Simulation summary

| Compound | Space group | System | observed | Method | Result |
|---|---|---|---|---|---|
| Mg40Zn7SnN32 | Imm2, no. 44 | start: r²SCAN | - | GW (G₀W₀@r2SCAN) | theoretical band gap 0.8 eV |
| HgInSbTe(10-14) | R3m, no. 160 | - | - | r2SCAN+rVV10 | surface energy 0.5 J/m² |
| Ni4Ge3Si | P21/m, no. 11 | - | - | r2SCAN meta-GGA | magnetic moment 0.0 μB per atom |
| CaRuBi | P4/nmm, no. 129 | - | - | r2SCAN meta-GGA | density 8.01 g/cm³; energy above competing phases 296 meV/atom; cohesive energy 3.88 eV/atom; states at Fermi level 0.83 per eV per atom |
| Zn2VO4 | Imma | - | Zn2VO4 (Fd-3m): density 5200 kg/m³ | r2SCAN meta-GGA | density 5.53 g/cm³; energy above competing phases 25 meV/atom; cohesive energy 4.75 eV/atom |
| Hf3C2 | Fddd, no. 70 | - | - | r2SCAN+rVV10 | shear modulus 128 GPa; Young's modulus 312 GPa |
| Ni5RhIn3Sn3 | Pmm2 | - | - | r2SCAN meta-GGA | density 8.71 g/cm³; energy above competing phases 33 meV/atom; cohesive energy 4.04 eV/atom; states at Fermi level 0.52 per eV per atom |
| BaZnGeS4 | I222, no. 23 | - | - | r2SCAN meta-GGA | formation energy -1.2 eV per atom |
| K2NiF4-type calcium orthogermanate | I4/mmm, no. 139 | - | - | r2SCAN+rVV10 | formation energy -2.8 eV per atom |
| Ca4TiN4 | P-1, no. 2 | - | - | r2SCAN meta-GGA | formation energy -1.4 eV per atom |
| YIrSi(2 0 1) | Pnma, no. 62 | - | - | r2SCAN meta-GGA | surface energy 1.6 J/m² |
| In2Ga4O9 | P-3c1, no. 165 | - | - | r2SCAN+rVV10 | magnetic moment 0.0 μB per atom |
| Ca16CeZr15O48 | P-1, no. 2 | - | - | r2SCAN0 | density 4.72 g/cm³; energy above competing phases 10 meV/atom |
| BiCuPtS2 | Cmc21, no. 36 | - | - | r2SCAN meta-GGA | volume 20 Å³ per atom |
| La6Ge2SbTe3(1 0 0) | C2/m, no. 12 | - | - | r2SCAN+rVV10 | surface energy 0.7 J/m² |
| Sr16Co7InNb8O48 | Fm-3m, no. 225 | - | - | r2SCAN+U | density 5.96 g/cm³; energy above competing phases 14 meV/atom |